compound & case & theory & mean in-plane Young's modulus of the sheet [N/m] \\
\hline
SnBiSbSe$_4$ & two-dimensional (2D) nanosheet & GGA-PBEsol & 82.91 \\
antimony triiodide (SbI$_3$) & two-dimensional (2D) nanosheet & PBE+D3(BJ) & 14.73 \\
PbPS$_3$ & two-dimensional (2D) nanosheet & GGA-PBEsol & 15.27 \\
HfSSe & sheet & GGA-PBEsol & 75.29 \\
Sb2SeTe2 & sheet & GGA-PBE & 65.07 \\
HfTiTe4 & sheet & PET-OMat-S (machine-learned potential) & 40.45 \\
bismuth telluride (Bi$_2$Te$_3$) & two-dimensional (2D) nanosheet & LDA & 57.43 \\
WSeTe & sheet & GGA-PBEsol & 109.7 \\